First-principles data

amorphous gallium zinc oxide with an atomic Ga:Zn ratio of 1:5, Zn atom (bonded to 4 O; 3.98 Å from the defect) at an O vacancy holding one H (charge +1; as H on metal; the missing O was bonded to 2 Ga and 1 Zn; nearest metals Ga at 1.7 Å, Zn at 1.8 Å, Ga at 3.0 Å, Zn at 3.5 Å and Zn at 3.5 Å) by HSE06 on r2SCAN geometries (remark: such values missed their lab check; a learned potential made the glass; includes a lasting rearrangement of the glass) → ⁶⁷Zn NQCC (C_Q) 25.9 MHz
amorphous InGaZnO4, Zn atom (bonded to 5 O; to 4 O without the defect; 3.16 Å from the defect) at interstitial H (charge -1; as a hydroxyl; nearest metals Ga at 2.2 Å, Ga at 2.5 Å, Ga at 2.7 Å, Zn at 2.8 Å and In at 3.0 Å) by HSE06 on r2SCAN geometries (remark: such values missed their lab check; a learned potential made the glass; metals trap two of the electrons, and in HSE06 such forms are almost never as stable as charge +1; includes a lasting rearrangement of the glass) → ⁶⁷Zn NQCC (C_Q) 16.4 MHz